DFT results

With HSE06 on r2SCAN geometries, we obtain for an O atom (bonded to 2 Ga; 3.69 Å from the defect) at interstitial H (charge +1; as a hydroxyl; nearest metals Ga at 2.3 Å, Ga at 2.5 Å, Ga at 2.5 Å, Ga at 2.7 Å and Ga at 3.2 Å) in amorphous ternary oxide containing indium and gallium in a mole ratio of 1 to 5 (remark: such values missed their lab check; a learned potential made the glass) a C_Q(¹⁷O) of -6.92 MHz.
With HSE06 on r2SCAN geometries, we obtain for an O atom (bonded to 3 Ga and 1 Zn; 3.29 Å from the defect) at interstitial H (charge +1; as a hydroxyl; nearest metals Zn at 2.5 Å, Ga at 2.6 Å, In at 2.6 Å, Ga at 2.8 Å and Ga at 2.8 Å) in a-In–Ga–Zn–O with cation ratio In:Ga:Zn = 1:4:1 (remark: such values missed their lab check; a learned potential made the glass; includes a lasting rearrangement of the glass) a C_Q(¹⁷O) of 3.82 MHz.
With HSE06 on r2SCAN geometries, we obtain for an O atom (bonded to 2 Ga and 2 Zn; to 1 In, 2 Ga and 1 Zn without the defect; 1.84 Å from the defect) at an O vacancy with one H 3.9 Å away (charge -1; as H on metal; the missing O was bonded to 1 In, 2 Ga and 1 Zn; the metals nearest to the vacant site are Zn at 1.5 Å, Ga at 1.8 Å, Ga at 2.1 Å, Zn at 2.6 Å and In at 3.6 Å) in a-In–Ga–Zn–O with cation ratio In:Ga:Zn = 2:3:1 (remark: such values missed their lab check; a learned potential made the glass; metals trap two of the electrons, and in HSE06 such forms are almost never as stable as charge +1) a C_Q(¹⁷O) of 2.80 MHz.
With LAK on r2SCAN geometries, we obtain for an O atom (bonded to 3 In and 1 Ga; 2.39 Å from the defect) at interstitial H (charge -1; as H on metal; nearest metals In at 1.8 Å, In at 2.0 Å, In at 2.1 Å, Ga at 3.2 Å and In at 3.5 Å) in amorphous In-Ga oxide (In:Ga = 2:1) (remark: such values missed their lab check; a learned potential made the glass; usually not the lowest form at this charge) a C_Q(¹⁷O) of -2.42 MHz.